Simulation summary

Formula; Case; Theory; Remark; Result
Si(100)-(2×1) with two H per dimer, one on each dimer atom; reaction Si-H* + Hf(MeCp)2Me2 → Si-Hf(MeCp)2Me* + CH4 (Hf(MeCp)2Me2 = dimethylbis(methylcyclopentadienyl)hafnium), in-plane cell area 1.18 nm²; ωB97M-V//r2SCAN+rVV10; "r2SCAN+rVV10 missed its lab check on barriers; crowded by its periodic images"; Ea from the adsorbed state 1.24 eV
Si0.5Ge0.5(100)-(2×1), with one H on each dimer atom; etch step H2O2(g) → H2O (near the surface, with no covalent bond to it) + O (on the site's neighbour Si and a further Ge), with the surface's Si-Ge parted (the first reaction of H2O2 near the Si-Si back bond of (*Ge)(*GeH)(*Si)SiH), at a site with one Si that starts bonded to Si at 2.36, Si at 2.36, Si at 2.39 and Ge at 2.41 Å, 1.22 nm² cell; HSE06-D3(BJ)//r2SCAN+rVV10 with a ωB97M-V cluster correction; "r2SCAN+rVV10 missed its lab check on barriers; another bond may react more easily; one random arrangement of the alloy"; "energy barrier from the adsorbed reactants to the transition state 1.33 eV; ΔETS vs. isolated reactants 1.05 eV; activation energy of the reverse reaction 5.31 eV; effective activation energy Ea,eff (greatest rise from any state to any later state) 1.33 eV"
α-cristobalite SiO2(101) with 4.9 Si-CH3 per nm²; etch step (*O)3Si(CH3) + H2O(g) → (*O)2Si(CH3)(OH) + *OH (H2O breaking the Si-O back bond), A_cell = 1.63 nm²; r2SCAN+rVV10; "this method missed its lab check on barriers; a lower path may exist"; "energy barrier from the adsorbed reactants to the transition state 1.83 eV; ΔETS vs. isolated reactants 1.42 eV; activation energy of the reverse reaction 0.43 eV; effective activation energy Ea,eff (greatest rise from any state to any later state) 1.83 eV"
a-Al₂O₃; reaction Al-O + CH3OH → Al-OCH3 + H-O of one molecule with one Al-O bond, for one 2.08 Å Al–O bond chosen for its low-energy transition state, attacked Al coordinated by 5 O, leaving O by 3 Al, Al–O–Al angles 88° and 125° to that bond; r2SCAN on r2SCAN+rVV10 geometries; "barely checked against measurements; a learned potential made the glass; other bonds change too; probably about 0.2 eV too low, to judge by coupled cluster on molecules; the search is unsure in glasses with a metal; next to no barrier is left with zero-point energy; the attacked bond doesn't fully break; a higher saddle may lie on the way"; activation energy relative to the molecule's lowest-energy state next to the bond 0.04 eV